Simulation summary

According to r2SCAN+rVV10 on rescaled rev-vdW-DF2 geometries, one Sn atom filling a single Si vacancy in the top atomic layer of the Si-terminated (011) facet of IrSi (indices refer to a cell with b < a < c) (remark: the same calculation in rev-vdW-DF2 missed its lab check on pure metals) has a substitutional defect formation energy with chemical potentials from solid α-Sn and solid Si of 0.31 eV.

At the transition-state theory on r2SCAN+rVV10 level, a single Ru adatom on W(110) with 0.25 ML Mg substituted into the top layer (remark: not checked against measurements; the added element's arrangement is assumed) shows a per-path rate constant for hopping in the lowest-barrier direction at 25 °C of 1.3e-23 s⁻¹, a per-path rate constant for hopping in the lowest-barrier direction at 100 °C of 1.7e-16 s⁻¹, a per-path rate constant for hopping in the lowest-barrier direction at 250 °C of 2.3e-08 s⁻¹ and a per-path rate constant for hopping in the lowest-barrier direction at 400 °C of 0.00073 s⁻¹.

At the PBE0-D3(BJ) on r2SCAN+rVV10 geometries level, one H2O molecule in amorphous-phase Al2SiO5 (energetically preferred site in one glass model, centered 2.09 Å from the nearest atom of the unperturbed network, closest approach H–O at 1.47 Å) (remark: not checked against measurements; a learned potential made the glass; bonds of the glass change; for the intact gas, which may also react with the glass) shows an incorporation energy relative to the isolated gas species (negative if bound) of -0.91 eV.

At the PBEsol on HSE06 geometries level, the Re_{i} defect in diamond cubic Si (space group Fd-3m, #227) (charge -1, spin 1, about Td symmetry, nucleus: Si with 4 Si at 2.35 to 2.36 Å, 8.17 Å from the atom with the most spin, mean of 12 alike) (remark: sensitive to the k-mesh; the isotropic part lacks core polarization) shows a ²⁹Si isotropic hf coupling (Axx + Ayy + Azz)/3 of -4.41 MHz and a b(²⁹Si) (A∥ = a + 2b) of -0.22 MHz.